Relaxed structures from a DFT study of Si3Ge (P-4m2) with B on 1.04% of the Si sites (3.8×10²⁰ cm⁻³); ordered alloy, periodic array of neutral dopants, site beside 4 Si, at the undoped r2SCAN lattice

They can include metastable forms, forms that only their symmetry keeps from distorting, and reference structures, such as a clean host or a free molecule. Many lattices were held, and may come from another functional.

A doped cell (1 B, 32 Ge and 95 Si atoms), relaxed in r2SCAN on the undoped crystal's lattice:
128
Lattice="7.7711 7.7711 10.9852 7.7711 -7.7711 -10.9852 -7.7711 7.7711 -10.9852" pbc="T T T"
Si 1.943 -1.871 -19.211
Si 1.943 0.218 -18.034
Ge 3.882 -3.882 -16.478
Ge 0.049 0.023 -16.527
Ge 3.837 0.023 -16.527
Si 3.876 -1.923 -15.096
Si -0.003 1.943 -15.089
Si 3.888 1.943 -15.089
Si 5.829 -5.828 -13.726
Si 1.943 -1.942 -13.737
Si 5.824 -1.947 -13.732
Si -1.94 1.943 -13.734
Si 1.943 1.943 -13.742
Si 5.848 -3.895 -12.367
Si 1.943 0.002 -12.392
Si 5.83 -0.001 -12.389
Si -1.945 3.887 -12.389
Si 1.943 3.883 -12.392
Si 5.83 3.887 -12.389
Ge 3.889 -3.889 -10.985
Ge 3.886 -0.002 -10.986
Ge 7.772 -0.004 -10.982
Ge -3.886 3.89 -10.982
Ge 0 3.887 -10.986
Ge 3.886 3.887 -10.986
Ge 7.772 3.89 -10.982
Ge 7.794 -7.722 -10.936
Ge 7.794 -3.934 -10.936
Si 7.782 -1.953 -9.585
Si 3.889 -1.945 -9.581
Si -0.001 1.943 -9.583
Si 3.887 1.943 -9.583
Si 7.774 1.943 -9.582
Si -3.896 5.838 -9.585
Si -0.004 5.831 -9.581
Si 3.889 5.831 -9.581
Si 7.782 5.838 -9.585
Si 7.989 -5.828 -9.429
Si 5.9 -5.828 -8.252
Si 5.836 -1.95 -8.239
Si 9.714 -2.014 -8.226
Si 1.943 1.943 -8.239
Si 5.83 1.943 -8.238
Si 9.714 1.943 -8.232
Si -1.95 5.836 -8.239
Si 1.943 5.83 -8.24
Si 5.836 5.836 -8.239
Si 9.714 -4.104 -7.049
Si 5.838 -3.896 -6.893
Si 1.943 -0.001 -6.895
Si 5.831 -0.004 -6.897
Si 9.714 -0.033 -6.903
Si -1.945 3.889 -6.897
Si 1.943 3.887 -6.895
Si 5.831 3.889 -6.897
Si 9.714 3.918 -6.903
Si -1.953 7.782 -6.893
Si 1.943 7.774 -6.896
Si 5.838 7.782 -6.893
Ge 3.89 -3.886 -5.496
Ge 7.82 -3.908 -5.542
Ge 11.608 -3.908 -5.542
Ge 3.887 0 -5.491
Ge 7.775 -0.004 -5.493
Ge 11.653 -0.004 -5.493
Ge -0.002 3.886 -5.491
Ge 3.887 3.886 -5.491
Ge 7.775 3.889 -5.493
Ge -0.004 7.772 -5.496
Ge 3.89 7.772 -5.496
Si 7.781 -1.963 -4.111
Si 11.647 -1.963 -4.111
Si 3.887 -1.945 -4.088
Si 0.002 1.943 -4.086
Si 3.883 1.943 -4.086
Si 7.771 1.943 -4.09
Si 11.657 1.943 -4.09
Si -0.001 5.83 -4.088
Si 3.887 5.83 -4.088
Si 7.781 5.848 -4.111
Si 0 9.714 -4.091
Si 3.886 9.714 -4.091
Si 9.714 -1.944 -2.752
Si 1.943 -1.94 -2.744
Si 5.832 -1.939 -2.746
Si 13.595 -1.939 -2.746
Si 1.943 1.943 -2.735
Si 5.827 1.943 -2.741
Si 9.714 1.943 -2.746
Si 1.943 5.826 -2.744
Si 5.832 5.824 -2.746
Si -1.945 9.714 -2.749
Si 1.943 9.714 -2.746
Si 1.943 -0.003 -1.389
Si 5.808 0.01 -1.381
Si 9.714 0 -1.402
Si 13.62 0.01 -1.381
Si 1.943 3.888 -1.389
Si 5.808 3.876 -1.381
Si 9.714 3.886 -1.402
Si 1.943 7.771 -1.402
Si 5.826 7.77 -1.404
Si 1.943 11.657 -1.402
Ge 3.863 0.049 0.049
Ge 7.767 0.004 0
Ge 11.66 0.004 0
Ge 3.863 3.837 0.049
Ge 7.767 3.882 0
Ge 3.885 7.767 0.003
Ge 7.771 7.769 -0.001
Si 7.738 1.943 1.41
Si 11.689 1.943 1.41
Si 3.875 5.818 1.401
Si 7.767 5.826 1.404
Si 3.883 9.714 1.403
Si 3.667 1.943 1.557
B 1.943 1.943 2.746
Si 5.757 1.943 2.733
Si 9.714 1.943 2.739
Si 5.821 5.821 2.746
Si 9.714 5.827 2.745
Si 5.827 9.714 2.747
Si 5.818 3.875 4.092
Si 9.714 3.883 4.089
Si 5.826 7.767 4.089
Ge 7.767 3.885 5.489
Ge 7.769 7.771 5.494
Si 7.77 5.826 6.897

A doped cell (1 B, 32 Ge and 95 Si atoms), relaxed in r2SCAN on the undoped crystal's lattice:
128
Lattice="7.7711 7.7711 10.9852 7.7711 -7.7711 -10.9852 -7.7711 7.7711 -10.9852" pbc="T T T"
Si 1.919 0.043 -17.928
Ge 3.884 -3.885 -16.474
Ge 3.866 0.009 -16.499
Si 3.89 -1.939 -15.075
Si 0 1.943 -15.088
Si 3.884 1.943 -15.081
Si 5.828 -5.828 -13.716
Si 5.839 -1.96 -13.712
Si 1.944 -1.944 -13.732
Si -1.94 1.943 -13.736
Si 1.94 1.943 -13.736
Si 1.944 0 -12.389
Si 5.832 -0.003 -12.388
Si -1.944 3.885 -12.389
Si 1.944 3.885 -12.389
Si 5.832 3.888 -12.388
Si 5.875 -3.906 -12.341
Ge 3.896 -3.897 -10.987
Ge 0 -0.001 -10.985
Ge 3.888 -0.004 -10.985
Ge 7.771 -0.027 -10.979
Ge -3.888 3.889 -10.985
Ge 0 3.886 -10.985
Ge 3.888 3.889 -10.985
Ge 7.771 3.912 -10.979
Ge 7.771 -7.567 -10.834
Ge 7.771 -4.09 -10.834
B 7.771 -5.828 -9.562
Si 3.894 -1.95 -9.583
Si 7.771 -2.003 -9.596
Si 0 1.943 -9.581
Si 3.888 1.943 -9.584
Si 7.771 1.943 -9.588
Si -3.894 5.836 -9.583
Si 0 5.83 -9.581
Si 3.894 5.836 -9.583
Si 7.771 5.888 -9.596
Si 6.043 -5.828 -8.384
Si 9.5 -5.828 -8.384
Si 5.839 -1.95 -8.237
Si 9.703 -1.95 -8.237
Si 1.947 -1.945 -8.241
Si 1.944 1.943 -8.238
Si 5.831 1.943 -8.238
Si 9.711 1.943 -8.238
Si -1.947 5.83 -8.241
Si 1.947 5.83 -8.241
Si 5.839 5.836 -8.237
Si 9.703 5.836 -8.237
Si 5.852 -3.928 -6.943
Si 9.691 -3.928 -6.943
Si 1.943 -0.002 -6.894
Si 5.828 -0.003 -6.897
Si 9.714 -0.003 -6.897
Si -1.943 3.887 -6.894
Si 1.943 3.887 -6.894
Si 5.828 3.889 -6.897
Si 9.714 3.889 -6.897
Si -1.947 7.775 -6.897
Si 1.947 7.775 -6.897
Si 5.852 7.814 -6.943
Ge 3.905 -3.894 -5.514
Ge 7.771 -3.881 -5.507
Ge 11.637 -3.894 -5.514
Ge 0 0.002 -5.489
Ge 3.887 0 -5.489
Ge 7.771 0 -5.493
Ge 11.655 0 -5.489
Ge 0 3.883 -5.489
Ge 3.887 3.886 -5.489
Ge 7.771 3.886 -5.493
Ge 0 7.771 -5.495
Ge 3.905 7.78 -5.514
Ge 7.771 7.767 -5.507
Si 3.881 -1.947 -4.089
Si 7.771 -1.946 -4.092
Si 11.661 -1.947 -4.089
Si 0 1.943 -4.079
Si 3.882 1.943 -4.085
Si 7.771 1.943 -4.09
Si 11.661 1.943 -4.085
Si 0 5.828 -4.086
Si 3.881 5.833 -4.089
Si 7.771 5.831 -4.092
Si 0 9.714 -4.092
Si 3.887 9.714 -4.096
Si 1.932 -1.925 -2.726
Si 5.827 -1.941 -2.747
Si 9.715 -1.941 -2.747
Si 13.61 -1.925 -2.726
Si 1.944 1.943 -2.731
Si 5.828 1.943 -2.745
Si 9.714 1.943 -2.745
Si 1.932 5.811 -2.726
Si 5.827 5.827 -2.747
Si -1.944 9.714 -2.748
Si 1.944 9.714 -2.748
Si 1.896 0.021 -1.356
Si 5.824 0.001 -1.399
Si 9.718 0.001 -1.399
Si 13.646 0.021 -1.356
Si 1.896 3.865 -1.356
Si 5.824 3.885 -1.399
Si 9.718 3.885 -1.399
Si 1.939 7.768 -1.403
Si 5.827 7.771 -1.404
Si 1.939 11.659 -1.403
Ge 3.875 0.012 -0.002
Ge 7.771 0.003 0.001
Ge 11.667 0.012 -0.002
Ge 3.875 3.874 -0.002
Ge 7.771 3.883 0.001
Ge 3.883 7.768 0.001
Si 3.812 1.943 1.419
Si 7.771 1.943 1.41
Si 11.73 1.943 1.419
Si 3.878 5.821 1.402
Si 7.771 5.827 1.404
Si 3.883 9.714 1.402
Si 5.796 1.943 2.738
Si 9.746 1.943 2.738
Si 5.824 5.826 2.745
Si 5.827 9.714 2.747
Si 5.824 3.882 4.089
Si 9.718 3.882 4.089
Si 5.828 7.769 4.091
Ge 7.771 3.886 5.49
Si 7.771 5.828 6.899
